Calculated properties

Calculations on HfTi$_2$N (No. 65) with DFT-PBEsol yield a transverse sound velocity v$_t$ of the polycrystalline aggregate of 3.435 km s⁻¹ and a Debye temperature from elastic wave velocities of 465.6 K.
Calculations on Ag$_3$Cd$_2$HgP$_3$S$_{12}$ (No. 5) with PET-MAD-S 1.6 (machine-learned potential) yield a transverse sound velocity v$_t$ of the polycrystalline aggregate of 1.572 km s⁻¹ and a Debye temperature from elastic wave velocities of 181.4 K.
With PET-OMat-S (machine-learned potential), we obtain for Hf3TaSb4 (R3) a transverse sound velocity v$_t$ of the polycrystalline aggregate of 2.020 km s⁻¹ and a Debye temperature from elastic wave velocities of 241.3 K.
With MACE-MPA-0 (machine-learned potential), we obtain for YScTi2V2Ir4 (C222) (remark: doubtful: it relaxed to a cell whose proportions differ from the given one's by over 8%) a transverse sound velocity v$_t$ of the polycrystalline aggregate of 1.940 km s⁻¹ and a Debye temperature from elastic wave velocities of 247.3 K.
With DFT-PBEsol, we obtain for Hf$_2$TiGa$_2$ (No. 127) a transverse sound velocity v$_t$ of the polycrystalline aggregate of 2.856 km s⁻¹ and a Debye temperature from elastic wave velocities of 360.4 K.
Calculations on Mg$_3$RuPd$_2$In$_2$Ge (No. 38) with PET-OMat-S (machine-learned potential) yield a transverse sound velocity v$_t$ of the polycrystalline aggregate of 2.070 km s⁻¹ and a Debye temperature from elastic wave velocities of 263.4 K.
Calculations on Cu$_2$In$_2$Se$_3$S (No. 5) with DFT-PBEsol yield a transverse sound velocity v$_t$ of the polycrystalline aggregate of 2.056 km s⁻¹ and a Debye temperature from elastic wave velocities of 241.0 K.
With SevenNet-0 (machine-learned potential), we obtain for Ca$_{10}$N$_4$SeS$_3$ (No. 1) a transverse sound velocity v$_t$ of the polycrystalline aggregate of 3.265 km s⁻¹ and a Debye temperature from elastic wave velocities of 390.3 K.
With MACE-MPA-0 (machine-learned potential), we obtain for K2Na2PdPtAs4 (C2/m) a transverse sound velocity v$_t$ of the polycrystalline aggregate of 1.505 km s⁻¹ and a Debye temperature from elastic wave velocities of 171.2 K.
Calculations on YSc$_3$Al$_2$N$_6$ (No. 8) with DFT (r2SCAN) yield a transverse sound velocity v$_t$ of the polycrystalline aggregate of 5.394 km s⁻¹ and a Debye temperature from elastic wave velocities of 801.2 K.
With MACE-MPA-0 (machine-learned potential), we obtain for ZnCdSn$_2$O$_6$ (No. 146) a transverse sound velocity v$_t$ of the polycrystalline aggregate of 3.177 km s⁻¹ and a Debye temperature from elastic wave velocities of 458.2 K.
Calculations on HfTiIr$_4$Ga$_2$ (No. 65) with DFT (r2SCAN) yield a transverse sound velocity v$_t$ of the polycrystalline aggregate of 2.626 km s⁻¹ and a Debye temperature from elastic wave velocities of 354.8 K.
Calculations on Ta$_2$MoWSi$_2$C$_6$ (No. 8) with PET-OMAD-S (machine-learned potential) yield a transverse sound velocity v$_t$ of the polycrystalline aggregate of 2.755 km s⁻¹ and a Debye temperature from elastic wave velocities of 399.9 K.
Calculations on Sc$_6$As$_2$Se$_3$S (No. 5) with PET-OMAD-S (machine-learned potential) yield a transverse sound velocity v$_t$ of the polycrystalline aggregate of 3.216 km s⁻¹ and a Debye temperature from elastic wave velocities of 396.9 K.
Calculations on Rb$_2$ScAlF$_4$Cl$_4$ (No. 139) with PET-MAD-S 1.6 (machine-learned potential) yield a transverse sound velocity v$_t$ of the polycrystalline aggregate of 3.016 km s⁻¹ and a Debye temperature from elastic wave velocities of 361.2 K.
Calculations on Sn3Ge3N8 (Imm2) with DFT-PBEsol yield a transverse sound velocity v$_t$ of the polycrystalline aggregate of 4.070 km s⁻¹ and a Debye temperature from elastic wave velocities of 594.2 K.
Calculations on Cu$_6$V$_2$S$_4$TeSe$_3$ (No. 8) with PET-MAD-S 1.6 (machine-learned potential) yield a transverse sound velocity v$_t$ of the polycrystalline aggregate of 2.226 km s⁻¹ and a Debye temperature from elastic wave velocities of 266.3 K.
Calculations on Zr$_3$VMo$_2$Ge$_4$ (No. 38) with PET-OMat-S (machine-learned potential) yield a transverse sound velocity v$_t$ of the polycrystalline aggregate of 3.319 km s⁻¹ and a Debye temperature from elastic wave velocities of 425.2 K.
With MACE-MPA-0 (machine-learned potential), we obtain for Zn$_7$S$_3$Te$_3$Se (No. 8) a transverse sound velocity v$_t$ of the polycrystalline aggregate of 2.164 km s⁻¹ and a Debye temperature from elastic wave velocities of 247.5 K.
Calculations on La4PdPSe2 (P2/m) with DFT-PBEsol yield a transverse sound velocity v$_t$ of the polycrystalline aggregate of 2.193 km s⁻¹ and a Debye temperature from elastic wave velocities of 243.2 K.
With DFT-PBEsol, we obtain for CuAgHPS$_4$ (No. 1) a transverse sound velocity v$_t$ of the polycrystalline aggregate of 2.235 km s⁻¹ and a Debye temperature from elastic wave velocities of 285.3 K.
Calculations on NbV3Rh4In2 (Amm2) with PET-MAD-S 1.6 (machine-learned potential) yield a transverse sound velocity v$_t$ of the polycrystalline aggregate of 2.525 km s⁻¹ and a Debye temperature from elastic wave velocities of 340.1 K.
Calculations on MgZr$_5$ScSn (No. 38) with DFT (r2SCAN) yield a transverse sound velocity v$_t$ of the polycrystalline aggregate of 2.702 km s⁻¹ and a Debye temperature from elastic wave velocities of 317.9 K.
Calculations on Ti2NbCo4Ge4 (Immm) with MACE-MPA-0 (machine-learned potential) yield a transverse sound velocity v$_t$ of the polycrystalline aggregate of 3.225 km s⁻¹ and a Debye temperature from elastic wave velocities of 446.9 K.